Simulation summary

HSE06 run on Hf2Al (space group I4/mmm) finished: density of electronic states g(E) within roughly 0.2 eV on either side of the Fermi level = 0.307 states/eV per atom, ⟨vF⟩ = 7.267 10⁵ m/s
vdW-DF3-opt1 run on cubic Laves phase NaPt2 (remark: doubtful) finished: density of electronic states g(E) within roughly 0.2 eV on either side of the Fermi level = 0.403 states/eV per atom
LDA run on MoCr7 intermetallic (space group I4/mmm), +2% (001) biaxial strain, out-of-plane dimension fixed finished: density of electronic states g(E) within roughly 0.2 eV on either side of the Fermi level = 0.805 states/eV per atom
MVS run on cobalt tin oxide (CoSnO2) (space group P63/mmc), keeping the CrSnO2 lattice finished: density of electronic states g(E) within roughly 0.2 eV on either side of the Fermi level = 0.216 states/eV per atom
PBEsol run on WRu4Al3 (space group I4/mmm) finished: density of electronic states g(E) within roughly 0.2 eV on either side of the Fermi level = 0.342 states/eV per atom, G_VRH = 130.7 GPa, E_Hill = 334.1 GPa, C11 = 431.8 GPa, C12 = 161.0 GPa, C13 = 163.3 GPa
rev-vdW-DF2 run on BaAg2Sn intermetallic (space group R-3m) finished: density of electronic states g(E) within roughly 0.2 eV on either side of the Fermi level = 0.328 states/eV per atom, ⟨vF⟩ = 7.257 10⁵ m/s
r2SCAN+rVV10 run on ZrTaSnS6 (space group P3m1), at 3 GPa finished: density of electronic states g(E) within roughly 0.2 eV on either side of the Fermi level = 0.269 states/eV per atom
PBEsol run on zirconium molybdenum silicide (Zr3MoSi2) (space group Cmmm) finished: density of electronic states g(E) within roughly 0.2 eV on either side of the Fermi level = 0.685 states/eV per atom, G_VRH = 60.09 GPa, E_Hill = 159.0 GPa, Poisson's ratio (Hill) = 0.323, isotropic aggregate VP = 5.847 km s⁻¹, polycrystalline transverse sound velocity = 2.987 km s⁻¹
SG4 run on MgYPdRh intermetallic (space group F-43m), keeping the MgYPdAg lattice finished: density of electronic states g(E) within roughly 0.2 eV on either side of the Fermi level = 0.499 states/eV per atom, ⟨vF⟩ = 4.603 10⁵ m/s, direction-averaged Drude plasma frequency = 4.383 eV, direction-averaged ρλ = 13.20 10⁻¹⁶ Ω m²
HSEsol run on Pd6Ge2Si (space group P-6) finished: density of electronic states g(E) within roughly 0.2 eV on either side of the Fermi level = 0.158 states/eV per atom
SG4 run on hafnium zirconium indium carbide (Hf2ZrInC) (space group P4/mmm) finished: density of electronic states g(E) within roughly 0.2 eV on either side of the Fermi level = 0.486 states/eV per atom
HSE06 run on LaTiBN (space group P4/nmm), keeping the LaRuBN lattice finished: density of electronic states g(E) within roughly 0.2 eV on either side of the Fermi level = 0.421 states/eV per atom
SOGGA run on AlB2-type HfB2 (space group P6/mmm) finished: density of electronic states g(E) within roughly 0.2 eV on either side of the Fermi level = 0.093 states/eV per atom
HSE06 run on TaAuPtNi intermetallic (space group I-4m2), keeping the TaIrPtNi lattice finished: density of electronic states g(E) within roughly 0.2 eV on either side of the Fermi level = 0.570 states/eV per atom, largest local spin magnetic moment μ_spin = 0.064 μB
LDA (VWN) run on SrAg5 intermetallic (space group P6/mmm), keeping the SrMg5 lattice finished: density of electronic states g(E) within roughly 0.2 eV on either side of the Fermi level = 0.408 states/eV per atom
AM05 run on SrAl2Zn2Ga2 (space group R-3m) finished: density of electronic states g(E) within roughly 0.2 eV on either side of the Fermi level = 0.318 states/eV per atom